DFT results

Compound, Symmetry, System, Method, Remark, "Lowest principal component of the activation elastic dipole tensor, transition state minus the orientation average of the ground state (positive if the crystal expands) [eV]", "Intermediate principal component of the activation elastic dipole, saddle point minus orientation-averaged ground state (positive if it expands the crystal) [eV]", Largest principal value of the saddle-point elastic dipole tensor relative to the orientationally averaged ground-state dipole tensor (positive for lattice expansion) [eV]
3C-SiC, F-43m, "Ge migration by the interstitial mechanism, path: the lowest for long-range travel, charge +4", hybrid DFT (HSE06), not checked against measurements, -4.8, 6.6, 13.0